Calculated properties

[TASK on r2SCAN geometries] InP (F-43m) with Ge replacing 3.7% of the P atoms (7.3×10²⁰ cm⁻³), periodically arranged neutral impurities, cell dimensions from r2SCAN+rVV10 for the undoped crystal, no spin-orbit interaction (remark: not checked against measurements): shift of the valence band edge on doping (aligned at the host's cores) = 0.261 eV, spectral weight kept by the valence band edge = 73 %, share of the valence band edge on Ge = 15 %, shift of the conduction band edge on doping (aligned at the host's cores) = 0.063 eV, spectral weight kept by the conduction band edge = 97 %, share of the conduction band edge on Ge = 0.9 %
[RPBE] diffusion of the Co vacancy along the coincidence interface of B20 CoSi(001) with Ta-terminated WC-type TaN(0001), commensurate 8:21 interface supercell, rotated 0°, TaN strained -0.5%/-1.5% (remark: the same calculation in r2SCAN missed its lab check; an idealized interface; not relaxed in its magnetic state; the saddle's electronic state is unsure; the interface was relaxed in a higher electronic state): migration barrier in the easiest direction minus the bulk's = -0.40 eV, migration barrier in the easiest direction minus the bulk's, plus the segregation energy = -0.75 eV
[HSE06-D3(BJ)//r2SCAN+rVV10 with a ωB97M-V cluster correction] a-SiO2 (4.1 Si-CH3/nm²), etch step (*O)2Si(CH3)2 + HCl(g) → (*O)2SiCl(CH3) + CH4(g) (HCl replacing CH3), central Si with r(Si–O) = 1.64, 1.65 Å and r(Si–C) = 1.84, 1.85 Å before reaction, scissile bond 1.84 Å, A_cell = 1.45 nm² (remark: not checked against measurements; may include the release of crowding strain; one patch of a glass that a learned potential made; one site of one small amorphous model): reaction energy (from the separated reactants to the separated products) = -1.27 eV, reaction energy (from the separated reactants to the adsorbed products, before desorption) = -1.52 eV, desorption energy of the gaseous product = 0.24 eV
[LDA on r2SCAN+rVV10 geometries] short-circuited Ag(001)/PbZr0.5Ti0.5O3(001)/Ag(001) capacitor with a tetragonal P4mm film, 17 cation planes thick, ending in PbO, ordered alloy, fcc Ag strained to fit the film, single domain (remark: not checked against measurements; an interface reacted): out-of-plane electric field in the film (negative if it opposes the polarization) = -1.1 MV/cm
[r2SCAN+rVV10] Gd/Ta co-substituted Pca2₁ ZrO2 (Gd on 12.5% of cation sites, Ta on 12.5% of cation sites), fully relaxed (zero stress), one Zr24Gd4Ta4O64 SQS realization, single ferroelectric domain, Voigt axes 1 ∥ long lattice vector and 3 ∥ P counted from fluorite: clamped-ion piezoelectric constant e33 = 0.65 C/m², internal-strain part of the piezoelectric constant e33 = -2.79 C/m², clamped-ion elastic constant C33 = 419 GPa
[harmonic transition-state theory on optB88-vdW//rev-vdW-DF2] MoCl5* dissociation to MoCl4* + Cl* on H/Mo(110) with 5.3 H atoms/nm², supercell area of 1.12 nm² (remark: the same calculation in rev-vdW-DF2 missed its lab check on clean surfaces' barriers; may be too fast, as any rise to the separated fragments isn't counted; further bonds break past the saddle): log10 of the reaction probability per collision from the gas (300 °C, if the layer doesn't block it) = 0.0
[DFT-LDA] Sn-substituted rutile TiO2 (1 Sn_Ti per 8-f.u. cell), (001) film, +2% biaxial strain, space group P-1, ideal rutile axes with a ≤ b (remark: not checked against measurements): lattice constant a = 4.669 Å, lattice constant b = 4.669 Å, lattice constant c = 2.919 Å, volume per formula unit = 31.81 Å³, largest deviation of a cell angle from 90° = 0.1 degrees
[HSE06 on r2SCAN geometries] low-density a-InGaZnO4 model with ρ = 5.53 g·cm⁻³, Ga atom (bonded to 4 O and 1 H; to 4 O without the defect; 1.97 Å from the defect) at interstitial H (charge -1; as H on metal; nearest metals Ga at 1.7 Å, Ga at 2.0 Å, Zn at 2.9 Å, Ga at 2.9 Å and Ga at 3.4 Å) (remark: such values missed their lab check; a learned potential made the glass; usually not the lowest form at this charge; includes a lasting rearrangement of the glass; the sign means little, as η is near 1): quadrupole coupling C_Q of ⁷¹Ga = -17.9 MHz
[one-shot HSE06 on r2SCAN+rVV10 orbitals and geometries] freestanding HfO2 membrane with (211) faces and 5 cation layers, derived from the antipolar orthorhombic Pbca polymorph, orientation given for a 10.0 × 5.2 × 5.0 Å bulk cell, each surface carrying 4 adsorbed H2O per 89 Å² (remark: not checked against measurements): energy relative to the bulk monoclinic (P21/c) phase and free H2O at 0 K = 161.3 meV per cation, energy of the crystal that it was cut from relative to the bulk monoclinic (P21/c) phase = 56.9 meV per cation
[ωB97X-D3(BJ)] gaseous CCl⁺, singlet, cation of: chloromethylidyne radical: Hirshfeld charge on the C atom = 0.39 e, Hirshfeld charge on the Cl atom = 0.61 e
[optB88-vdW//rev-vdW-DF2] Co(CH3)Cl* → CoCl* + CH3* on Al/Co-terminated CoAl(110) (remark: this method puts whole depositions too far uphill; the program warned about an electronic state): reaction energy (each species adsorbed separately) = -0.49 eV
[r2SCAN+rVV10//rev-vdW-DF2] W(OH)* dissociation to W* + OH* over the Si-terminated tetragonal WSi2(112) slab (remark: the same calculation in rev-vdW-DF2 missed its lab check): activation barrier from the adsorbed reactant = 2.01 eV
[ωB97X-D3(BJ)] protonolysis reaction Rh(CH2CHCH2)3 + (CH3)2NNH2 → Rh(CH3N(CH3)NH)(CH2CHCH2)2 + CH3CHCH2 in the gas phase: activation entropy at 298 K and 1 bar (from separated reactants, singlet path) = -201.6 J/(mol K), zero-point contribution to the activation enthalpy (from separated reactants, singlet path) = -6.3 kJ/mol
[r2SCAN+rVV10] clean GaN(0001)-2×2 with Ga adatoms, band of the Ga-H stretch of GaH bonded to three N (one mode per cell) at the reacting site after the step H2(g) → H* + H* (at an adatom and the nearest rest atom (bare Ga and bare Ga)), 1.0 nm² surface cell (remark: the product may have lower forms): harmonic wavenumber = 1970 cm-1, anharmonic wavenumber (Morse estimate) = 1899 cm-1, harmonic wavenumber with D in place of H = 1402 cm-1
[rev-vdW-DF2] adlayer of RhCp on Rh(111), supercell area of 1.57 nm²: work function (5.7 per nm²) = 4.42 eV, mean Bader charge per adsorbate (5.7 per nm²) = -0.05 e
[DD-RSH-CAM] ordered Hf0.5Zr0.5O2 (P21), B-for-O substitution, ordered alloy, lattice site 2a, coordination shell Zr ×2, Hf ×1, O ×1 at avg. 2.21 Å (remark: a charge may not be stable): zero phonon line (hole capture at charge +2) = 4.50 eV, relaxation energy (hole capture at charge +2) = 1.35 eV, emission peak if radiative (hole capture at charge +2) = 3.15 eV, emission width at 300 K (hole capture at charge +2) = 0.83 eV
[ωB97M-V/SMD//B3LYP-D4] acid-hydrolytic rupture of the Si–N linkage of Si(NHSiH3)2(NH2)-NHSiH3 (a molecular model of silicon nitride) by H3O⁺ in aqueous media, extra explicit waters: 3, etchant: 1 M, mechanism: associative (remark: this method missed its lab check; no saddle was found, so a constrained structure stands in for it): electronic energy of the first transition state relative to the separated reactants (Si-O forms) = -53.5 kJ/mol
[ωB97M-V//ωB97X-D3(BJ)] gaseous WClBr2, name: dibromochlorotungsten (remark: not checked against measurements): vertical ionization energy = 8.36 eV, vertical electron affinity = 1.59 eV, adiabatic electron affinity = 2.04 eV, anion vertical detachment energy = 2.67 eV
[ωB97X-D3(BJ)] gaseous Ti(MeCp)I3, name: triiodo(methylcyclopentadienyl)titanium: Hirshfeld charge on the Ti atom = 0.21 e, Hirshfeld charge on the methylcyclopentadienyl ligand = 0.17 e, Hirshfeld charge on each I atom = -0.13 e
[HSE] Be-Sn co-doped wurtzite GaN with 12.5% Be and 12.5% Sn on the cation sites, fully relaxed, single Ga36Be6Sn6N48 SQS, single domain (remark: not checked against measurements): piezoelectric constant e33 = 0.85 C/m², piezoelectric constant e31 = -0.42 C/m², piezoelectric constant e15 = -0.26 C/m², piezoelectric constant e31,f of a clamped film = -0.65 C/m²
[r2SCAN+rVV10//rev-vdW-DF2] Si2H6* on Si-terminated C54-TiSi2(111) with 3.7 preadsorbed N(CH3)2* per nm², supercell area of 1.36 nm² (remark: the same calculation in rev-vdW-DF2 missed its lab check on clean surfaces; an adsorbed state may be short-lived; it may split as it lands): adsorption energy (negative if bound) = -0.31 eV
[rev-vdW-DF2] adlayer of atomic Mo on Mo/Si-terminated tetragonal MoSi2(110), supercell area of 1.25 nm²: work function (0.8 per nm²) = 4.15 eV, mean Bader charge per adsorbate (0.8 per nm²) = -0.10 e, work function (16.8 per nm²) = 5.31 eV, mean Bader charge per adsorbate (16.8 per nm²) = 0.01 e
[transition-state theory on r2SCAN+rVV10] Co(0001) (clean surface), reaction [C2H5O]* + MoO2Cl2 → Cl* + [C2H5O]MoO2Cl* at a full inhibitor layer of ethanol (bound by EtOH → C2H5O* + ½ H2; 5.4 per nm²), less one molecule per cell,, A = 1.47 nm², P = 10 Pa (remark: not checked against measurements; a lower path may exist; from a constrained structure, not a true saddle; the reference layer relaxed to a lower form; the top may be a constrained point on the way into the layer; with estimated vibrations): log10 of the net rate per site in s⁻¹, ignoring competing reactions (250 °C) = -4.8, log10 of the net rate per site in s⁻¹, ignoring competing reactions (400 °C) = -0.7, log10 of the net rate per site in s⁻¹, ignoring competing reactions (550 °C) = 1.7
[GGA-PBEsol] interstitial B at the Σ11 (113)[1-10] symmetric tilt grain boundary in fluorite NiSi2, one impurity atom per 0.72 nm² (remark: not checked against measurements): segregation energy from an interstitial site in bulk NiSi2 (negative if bound) (most stable site) = -2.98 eV
[DFT-LDA] Mg-Zr co-doped wurtzite AlN with 8.33% Mg and 8.33% Zr on the cation sites, (0001) film, -2% biaxial strain, one Al40Mg4Zr4N48 SQS, single-domain (remark: the same calculation in r2SCAN+rVV10 missed its lab check): piezoelectric constant d33,f of a clamped film (along its normal) = 4.73 pm/V
[r2SCAN+rVV10] Gd-doped wurtzite GaN with Gd on 4.17% of cation sites, fully relaxed, single Ga46Gd2N48 SQS: mean Bader charge of Ga = 1.66 e, mean Bader charge of Gd = 1.90 e, mean Bader charge of N = -1.67 e
[PBE0-D3(BJ)//ωB97X-D3(BJ)] gaseous Ta(NMe2), name: (dimethylamido)tantalum (remark: not checked against measurements): vertical electron affinity = 0.21 eV, adiabatic electron affinity = 0.27 eV, anion vertical detachment energy = 0.34 eV
[B3LYP-D4/C-PCM with no outer waters] [GeF5(H2O)]⁻ dissolved in water, octahedral, S = 0: shortest bond length from Ge to F = 1.800 Å, longest bond length from Ge to F = 1.814 Å, bond length from Ge to water = 2.073 Å
[HISS] Si DB (Ge, O and Si back bonds) + F near the interface of HfO2/SiO2 with Si0.5Ge0.5(001) pseudomorphic to Si, Si0.5Ge0.5 side of interface 4, the lower (001) face of Si0.5Ge0.5 against SiO2, 0.4 Å in (remark: one site in one model; shallow levels aren't counted; a lower structure may be missing): stable charge across the gap of Si0.5Ge0.5 = 0.00 e
[r2SCAN-D4/SMD//B3LYP-D4] the aqueous cleavage of the Si-O bond of Si(OH)3-OAl(OH)2(H2O) (a cluster model of a silicate of Al) by HF2⁻, 3 further explicit waters, etchant at 1 mol/L, associative path (remark: this method missed its lab check; includes the metal's uptake of water; the metal may hold too few waters; forms with a further bridge, which can be much lower, were left out): Gibbs energy of the product complex relative to the separated reactants (25 °C) = -27.6 kJ/mol
[rev-vdW-DF2] bare Cu(100), ordered monolayer of the thiol C4H10S (R-SH → RS* + ½ H2, R = butyl) (remark: not checked against measurements; without the metal adatoms that real thiolates bind; a small difference, which magnifies errors): reaction energy per added molecule (on going from 3.94 to 4.51 per nm², negative if favourable) = -1.6 eV, reaction energy per added molecule (on going from 4.51 to 5.26 per nm², negative if favourable) = -1.4 eV
[r2SCAN+rVV10//rev-vdW-DF2] reaction TaCp(CO)4* → TaCp(CO)3* + CO* on Al-terminated Al3Ta(110) precovered with 17.2 Al per nm², supercell area of 1.86 nm² (remark: the same calculation in rev-vdW-DF2 missed its lab check on clean surfaces' barriers): activation barrier from the adsorbed reactant = 0.86 eV, energy of the transition state relative to the gas-phase reactant = 0.22 eV, energy of the transition state less that on the clean surface, both relative to the gas = 0.87 eV